Calculated properties

formula & space group & case & method & mean E_surf [J/m²] & mean surface stress (fxx + fyy)/2 (tension positive) [N/m] \\
\hline
(001) tetragonal La2Pd3AlSi4 surface & #115 & outermost layer Pd, subsurface 2 Si and, on the other side, outermost layer La, subsurface Si & r2SCAN & 1.59 & 2.0 \\